Ga$_{4}$ScAlN$_{6}$ in #8 by AM05 (remark: doubtful: it includes the strain energy of another functional's geometry) => heat of formation -0.82 eV per atom
WMoReS6 in Cm by optB88-vdW (remark: doubtful: it includes the strain energy of another functional's geometry) => heat of formation -0.85 eV per atom
SiP2O7 in P21/c by DFT-PBE (remark: doubtful: it includes the strain energy of another functional's geometry) => heat of formation -2.11 eV per atom
ordered MnSe$_{0.5}$Te$_{0.5}$ in #99 by rev-vdW-DF2 => heat of formation -0.17 eV per atom
Mg$_{2}$CuAg$_{3}$ in #166 by PET-OMat-S (machine-learned potential) => heat of formation -0.08 eV per atom
Hf$_{3}$TiCN$_{3}$ in #160 by rev-vdW-DF2 (remark: doubtful: it includes the strain energy of another functional's geometry) => heat of formation -1.72 eV per atom
Ni2Pt2GeSi3 in Pm by DFT-PBE => heat of formation -0.51 eV per atom
MoRe in #166 by DFT-PBEsol (remark: doubtful: it includes the strain energy of another functional's geometry) => heat of formation 0.23 eV per atom
ordered Y$_{2}$Mg$_{0.5}$Zn$_{0.5}$Se$_{4}$ in #216 by DFT-r2SCAN (remark: doubtful: it includes the strain energy of another functional's geometry) => heat of formation -1.89 eV per atom
SbGaSe$_{2}$Te in #12, free-standing 2D crystal, 1 layer by PBE+D3(BJ) => heat of formation -0.18 eV per atom
InGaAlAs3 in P3m1 by DFT-PBEsol => heat of formation -0.29 eV per atom
post-perovskite CaIrO$_{3}$ by DFT-PBE => heat of formation -1.68 eV per atom
MoPBr in #186 by MACE-MPA-0 (machine-learned potential) (remark: doubtful: it includes the strain energy of another functional's geometry) => heat of formation -0.10 eV per atom
CoNi$_{3}$Ge$_{2}$Si$_{2}$ in #6 by DFT-r2SCAN (remark: doubtful: it includes the strain energy of another functional's geometry) => heat of formation -0.34 eV per atom
ScGa$_{3}$Al$_{2}$N$_{6}$ in #8 by SevenNet-l3i5+D3(BJ) (machine-learned potential) => heat of formation -1.07 eV per atom
WSeTe in #186, free-standing 2D crystal, 1 layer by r²SCAN+rVV10 (remark: doubtful: it includes the strain energy of another functional's geometry) => heat of formation -0.23 eV per atom
Ga2TeSe in R3m by PET-MAD-S 1.6+D3(BJ) (machine-learned potential) => heat of formation -0.54 eV per atom
D019 Mg$_{3}$Sn by DFT (LDA) => heat of formation -0.15 eV per atom
NiCuZn$_{2}$ in #47 by vdW-DF-C09 (remark: doubtful: it includes the strain energy of another functional's geometry) => heat of formation -0.21 eV per atom
Cd$_{2}$ZnS$_{2}$Se in #119 by r²SCAN+D4 (remark: doubtful: it includes the strain energy of another functional's geometry) => heat of formation -0.83 eV per atom
skippenite (Bi2Se2Te) in R-3m by DFT-PBE (remark: doubtful: it includes the strain energy of another functional's geometry) => heat of formation -0.30 eV per atom; vs experimental value: formation enthalpy -128 kJ/mol
ordered Ge$_{0.25}$Sn$_{0.5}$Si$_{0.25}$O$_{2}$ in #10 by DFT-r2SCAN => heat of formation -2.01 eV per atom
chalcopyrite CdGeP2 in I-42d by PBEsol+D3 => heat of formation -0.09 eV per atom; vs experimental value: formation enthalpy -97.2 kJ/mol, or -0.252 eV/atom
LiSc$_{3}$ in #71 by DFT-PBEsol => heat of formation 0.12 eV per atom
TaWTe$_{4}$ in #187 by DFT-r2SCAN (remark: doubtful: it includes the strain energy of another functional's geometry) => heat of formation -0.24 eV per atom
AgPTe3 in C2/m by PBE+D3 (remark: doubtful: it relaxed to a cell whose proportions differ from the given one's by over 8%) => heat of formation 0.08 eV per atom
Mn$_{2}$IrPt in #12 by DFT-PBE (remark: not the ground state; doubtful: it includes the strain energy of another functional's geometry) => heat of formation -0.13 eV per atom
TiTa$_{3}$O$_{8}$ in #10 by DFT-PBE => heat of formation -2.75 eV per atom
ordered Sc$_{0.25}$Al$_{0.75}$N in #221 by DFT-PBE => heat of formation -1.23 eV per atom
TiCoSi in Pnma by DFT-PBEsol => heat of formation -0.89 eV per atom
ordered Na$_{0.5}$Li$_{0.5}$NbO$_{3}$ in #146 by DFT-PBE => heat of formation -2.57 eV per atom
MgCdHg$_{3}$ZnTe$_{6}$ in #1 by DFT (LDA) => heat of formation -0.32 eV per atom